{"compound": "short-circuited MoN(0001)/Pca2_1-ZrO2(001)/MoN(0001) heterostructure with each electrode terminated by its N plane", "system": "8 cation planes thick, NiAs-type MoN strained to fit the film, abrupt single-domain model, polarization counted from cubic fluorite", "method": "RPBE on r2SCAN+rVV10 geometries", "remark": "the same calculation in HSE06 missed its lab check; the electrode is strained by up to 7.6%; an electrode reconstructed", "Φp (P pointing toward the interface) [eV]": 0.93}